{"compound": "clean Rh(111)", "system": "F atom (bonded to 3 Rh of the surface; one of 2 alike) of the adsorbed product of the step WF5* → WF4* + F* (earlier: WF6 dissociates at its bond to F), coverage 1.01 per nm²", "method": "r²SCAN+rVV10", "remark": "the product may have lower forms", "shortest F–Rh bond length to the surface [angstrom]": 2.20, "maximum F–Rh bond distance to the substrate [angstrom]": 2.24, "height relative to the topmost heavy atom of the surface before adsorption [angstrom]": 1.6}